Simulation summary

Formula	Space group	System	Theory	Remark	Result
In$_{3}$GaAl$_{2}$Sb$_{6}$	Pmm2, No. 25	-	r2SCAN	-	calculated minimum vertical band gap 0.584 eV
ZnPd$_{2}$In	Fm-3m, No. 225	-	r2SCAN	-	lowest zone-centre optic mode frequency (negative when imaginary) 113.4 cm⁻¹
Rb$_{2}$ZrCl$_{6}$	R-3, No. 148	-	r2SCAN+D3(BJ)	-	lowest zone-centre optic mode frequency (negative when imaginary) 23.99 cm⁻¹
SbB$_{3}$As$_{4}$	P-4m2, No. 115	-	LDA	without LO-TO splitting	highest-frequency Γ mode without LO–TO splitting 739 cm⁻¹
ordered Ba$_{2}$LaAl$_{0.5}$In$_{0.5}$O	I4/mmm, No. 139	-	PBEsol	-	lowest zone-centre optic mode frequency (negative when imaginary) -45.17 cm⁻¹
ordered Mg$_{0.5}$Cd$_{0.25}$Zn$_{0.25}$S	R3m, No. 160	-	r2SCAN	-	mass density 4.104 g/cm3; mean nearest-neighbour distance 2.598 angstrom; lattice parameter along the a axis 3.698 angstrom; unit-cell parameter c 36.35 angstrom; ⟨d⟩ from the S site to its 6 NNs 2.619 angstrom
KBrF$_{2}$	P6$_{3}$/mmc, No. 194	on the lattice of RbBrF2	r2SCAN	-	relative permittivity ε$_{r}$ (electronic contribution, averaged over directions) 2.021; zero-frequency electronic refractive index (directional average) 1.422; signed birefringence (n$_{ε}$ − n$_{ω}$) 0.208
Tl4H4Te3Se	P1	-	PBEsol+D3(BJ)	doubtful: it includes the strain energy of another functional's geometry	energy of mixing ΔE$_{mix}$ (reference states: TlHSe and TlHTe, both in space group P-1) 3.370 meV/atom
Mg2CdHgTe4	P3m1	-2% biaxial strain in the (0001) plane	r2SCAN	-	energy relative to the unstrained structure 6.212 meV/atom; direction-averaged in-plane stress σ$_{ip}$ (positive for tension) -1.460 GPa
TiAgAl	Immm, No. 71	-	EAM (force field)	-	average volume per atom 17.9 Å3/atom
LiSrIrH$_{6}$	F-43m, No. 216	-	r2SCAN	-	average electron effective mass 0.52 mₑ
ordered Ru$_{2}$CS$_{0.5}$Se$_{0.5}$	P-6m2, No. 187	-	PBEsol	without LO-TO splitting	highest-frequency Γ mode without LO–TO splitting 488 cm⁻¹